At the HSE06 hybrid DFT level, Ba2YHO3 (P4/nmm) shows a calculated minimum direct band gap of 4.63 eV and a calculated electronic band gap Eg with SOC included of 4.58 eV.
According to HSE06 hybrid DFT, KAg₂OsCl₈ (#2) has a calculated minimum direct band gap of 0.64 eV.
At the HSE06 hybrid DFT level, SrCaHf₂O₆ (#44) shows a calculated minimum direct band gap of 5.76 eV, a calculated electronic band gap Eg with SOC included of 5.71 eV and a calculated direct band gap with SOC of 5.71 eV.
At the r2SCAN meta-GGA level, GdAgO₂ (#194) shows a calculated minimum direct band gap of 2.90 eV.
At the r2SCAN+U level, Ba₂CaAg₂CuF₁₄ (#15) shows a calculated minimum direct band gap of 1.14 eV.
According to HSE06 hybrid DFT, Sn(AsO₄)(OH) (#2) has a calculated minimum direct band gap of 4.52 eV, a calculated electronic band gap Eg with SOC included of 4.52 eV and a calculated direct band gap with SOC of 4.52 eV.
According to GW (G₀W₀@r2SCAN), ordered Hg₀.₂₅Cd₀.₇₅Se (#215) has a calculated minimum direct band gap of 1.14 eV, a Z_VBM of 0.74, a spectral weight of the quasiparticle peak at the CBM of 0.77, a calculated electronic band gap Eg with SOC included of 1.03 eV and a calculated direct band gap with SOC of 1.03 eV.
According to HSE06 hybrid DFT, K₂Cd(O₂)(SeO₄)₂ (#2) has a calculated minimum direct band gap of 4.09 eV.